First-principles data

DFT-HSE06 predicts that a neutral missing Mg atom (next to 4 Ga and 8 Mg) in Ga1 In2 Mg5 (#12) (periodic cell with 32 atoms) has a N(E) within ~0.4 eV of EF of 0.330 states/eV per atom. r²SCAN+D3(BJ) gives SnPt3Se8 (P-3m1) a unit-cell edge length a of 3.750 Å and a c-axis length of 21.96 Å. r²SCAN+SOC gives a neutral Al-on-In antisite defect in ordered Zr3In0.5Al0.5 (#200) (relative to the pure elements, supercell of 32 atoms) an energy of formation of 0.11 eV. r²SCAN+rVV10 predicts that the (110) surface of FeZn (P4/mmm) (8.9 Å film) has a N(E) within ~0.2 eV of EF of 0.612 states/eV per atom, a near-EF spin polarization of -44.57 % and a maximum local spin moment of 2.976 μB. evGW@r²SCAN gives TeSeO4 (Pmc21) a calculated energy gap of 5.54 eV. HISS predicts that a sheet of Mo2SSe2Te (Cm) (1 layer) has a calculated energy gap of 1.96 eV. DFT-r2SCAN predicts that Mg2 Pd3 Sb1 (10-10) (#164) (11.7 Å slab) has a surface energy γ of 1.10 J m-2. HISS gives the (10-10) surface of MgY2Rh3 (P-3m1) (8.1 Å film) a workfunction of 3.30 eV. GAM predicts that a neutral missing Pd atom (site 4 of 7) in In3 Pd13 (#38) (Pd-rich case, periodic cell with 32 atoms) (remark: doubtful: it includes the strain energy of another functional's geometry) has an energy of formation of 1.42 eV. r²SCAN+SOC gives C4 N1 Zr5 (0 1 0) (#71) (9.3 Å slab) (remark: doubtful: it includes the strain energy of another functional's geometry) a surface energy γ of 1.69 J m-2. DFT-r2SCAN gives Co1 Rh3 Ru3 (11-20) (#160) (5.3 Å slab) a mean distance to the closest neighbouring atom of 2.492 Å, a height difference between the highest and lowest nuclei in the film of 3.873 Å and a separation of the closest pair of atoms of 2.363 Å. r²SCAN+SOC predicts that the (110) surface of In6HgTe4 (P-1) (12.1 Å film) (remark: doubtful: it includes the strain energy of another functional's geometry) has a surface energy γ of 0.22 J m-2. OFR2 predicts that Na1 O2 Ru1 (#58) has a N(E) within ~0.4 eV of EF of 0.563 states/eV per atom. DFT-PBEsol gives a neutral Ge-on-Zr antisite defect (site 1 of 2) in Ge1 O8 Ti1 Zr2 (#35) (relative to the pure elements, supercell of 24 atoms) an energy of formation of 5.65 eV. DFT-PBEsol gives a film with its surfaces parallel to the (001) planes of Ag4 Zr1 (slab thickness ca. 14 Å, Miller indices {110} in the underlying cubic lattice, Cd substitution at the outermost Ag positions) a mean distance to the closest neighbouring atom of 2.878 Å, a geometric thickness (center to center of the outermost atoms) of 13.34 Å and a distance from a substituent to the closest unsubstituted atom of the slab of 2.900 Å. r²SCAN+SOC gives Hf1 Te6 Ti2 (#162) (remark: doubtful: it includes the strain energy of another functional's geometry) an enthalpy of formation of -0.87 eV per atom. SOGGA gives a film with its surfaces parallel to the (001) planes of Ge1 Mg1 Ta1 (roughly 14 angstroms thick, using the ordered phase's crystallographic axes, outermost magnesium atoms replaced by indium) a N(E) within ~0.2 eV of EF of 0.573 states/eV per atom. vdW-DF2 predicts that a film with its surfaces parallel to the (010) planes of Ag3 F7 Mn1 (thickness: approx. 11 Å, indexing: ordered cell) has a maximum local spin moment of 2.615 μB. DFT (LDA) gives Sn substituting for In (site 1 of 2) in HfTiNi2Cu2In2 (P-4m2) (1 in 8) a N(E) within ~0.4 eV of EF of 0.440 states/eV per atom. DFT-HSE06 gives Mn substituting for Ti in Ti2GaN (P63/mmc) (1 in 16) a substitution energy E_sub of 2.08 eV. DFT-PBEsol gives As substituting for Ge (4-fold site) in Y2Pd4GaGe3 (C222) (1 in 9) a N(E) within ~0.4 eV of EF of 0.513 states/eV per atom. DFT-r2SCAN predicts that Cu2 Pt1 (0 0 1) (#141) (11.1 Å slab) has a mean distance to the closest neighbouring atom of 2.582 Å, a height difference between the highest and lowest nuclei in the film of 9.196 Å and a separation of the closest pair of atoms of 2.566 Å. DFT-PBEsol gives Fe6 Ge6 Mg1 (10-11) (#191) (11.3 Å slab) a workfunction of 4.68 eV. DFT-PBEsol predicts that Zn substituting for Al in Pd3Al (P4/mbm) (1 in 8) has a substitution energy E_sub of 1.40 eV.